## MoN (space group P63/mmc), +1.5% shear strain between [0001] and [11-20]
DFT-r2SCAN results
calculated energy band gap: 0.00 eV
experiment: unstrained MoN (phase not stated): band gap 0 eV (a metal, no gap)

## NiCo6Ag (space group P4/mmm)
DFT (LDA) results
DOS near EF (about ±0.2 eV): 1.180 states/eV per atom
spin polarization ratio near the Fermi energy: -74.40 %
highest spin moment of any atom: 1.617 μ_B
E_MCA (positive: easy axis, negative: easy plane): -0.031 meV/atom
magnetocrystalline anisotropy energy density (positive for an easy axis): -0.465 MJ/m³
atomic orbital magnetic moment (most magnetic element): 0.082 μ_B